Hg5O4Br2 (Ibam), neutral vacant O site, 44-atom cell by PBEsol -> mean outward shift of the defect site's first shell of neighbours -0.381 Å, largest shift of a host atom 0.480 Å
ScTiNi (Pnma), (001) surface, 14.7 Å film by HISS -> theoretical band gap 0.0 eV
La3Cu4P4 (Immm), neutral vacant P site (5-fold site), 33-atom cell by PBEsol -> density of states within about 0.4 eV of the Fermi level 0.412 states/eV per atom
CaRhAsF (P4/nmm), neutral vacant As site, 32-atom cell, from the pure elements by r2SCAN+SOC (remark: doubtful: it includes the strain energy of another functional's geometry) -> formation energy 1.8 eV
MgZr2In (I4/mmm), (100) surface, 10.9 Å film by r2SCAN -> density of states within about 0.2 eV of the Fermi level 1.085 states/eV per atom
Nb14WZn (P4/mmm), neutral vacant Nb site (site 3 of 5), 32-atom cell, from the pure elements by optB88-vdW (remark: doubtful: it includes the strain energy of another functional's geometry) -> formation energy 2.1 eV
Sc2Ir6B (Fm-3m), substitutional Nb impurity at the Sc site, 1 in 8 by HSE06 -> substitution energy 0.1 eV
Fe3Pt2Ni (P4/mmm), (110) surface, 11.2 Å film by PBEsol -> density of states within about 0.2 eV of the Fermi level 0.810 states/eV per atom, spin polarisation near the Fermi level -63.00 %, largest spin moment on one atom 3.136 μB
TaAs (I4_1md), substitutional W impurity at the As site, 10% W by HSE06 -> theoretical gap between filled and empty levels 0.000 eV
Mn2ZrWO8 (Cmmm) by HSEsol (remark: not the ground state) -> largest spin moment on one atom 3.522 μB
Ni3Pd3C2 (C2) by PBEsol -> volume 11 Å³/atom
MoOCl3 (P21/c) by LDA -> largest spin moment on one atom 0.756 μB
MnFe9CoPt (P4mm), substitutional Ag impurity at the Fe site (site 2 of 6), 1 in 18 by r2SCAN -> substitution energy 1.6 eV
Cs3KH4S2Se2 (P1) by HSE06 (remark: doubtful: it includes the strain energy of another functional's geometry) -> energy of mixing from Cs2H2SSe and K2H2SSe in the P-1 structure 9.972 meV/atom
Sc2Pd2Ag (P4/mbm), substitutional Zn impurity at the Pd site, 1 in 12 by PET-OMat-S (machine-learned potential) -> substitution energy 1.0 eV
Al4AsSb3 (P3m1), (11-20) surface, 10.6 Å film by r2SCAN -> electron affinity 3.8 eV